| crystal | case | method | remark | harmonic vibrational frequency [cm⁻¹] | harmonic wavenumber after deuteration (H → D) [cm⁻¹] |
|---|---|---|---|---|---|
| hydroxylated α-cristobalite SiO$_2$(101) (single silanols, 4.9 OH/nm²) | band of the Hf-O stretch of O bonded to C and Hf (mixed with the bend of OH bonded to Hf and Si; one mode per cell) at the reacting site after the step O-HfCl3* + MeOH → O-HfCl2(OMe)* + HCl (earlier: HfCl4 binds at O-H and loses Cl as HCl), in-plane cell area of 1.6 nm² | r2SCAN+rVV10 | such values missed their lab check in r2SCAN+rVV10; the product may have lower forms; less sure, as it couples to atoms that were held | 501 | 474 |